* rhombohedral AlY₃N₄ [R-3m]: r²SCAN heat of formation -1.66 eV/atom
* cubic InMn₃C [Pm-3m], in the Ti₃InC lattice: MS2 electronic density of states near the Fermi level (within about 0.2 eV) 0.519 states/eV per atom, spin polarization near EF -40.25 %, maximum spin magnetic moment on a single atom 3.370 μB